DFT results

formula & symmetry & functional & average volume per atom [Å3/atom] \\
\hline
AlS & R3m & r2SCAN+D4 & 22 \\
orthorhombic perovskite CaVO$_3$ & - & DFT (r2SCAN) & 11 \\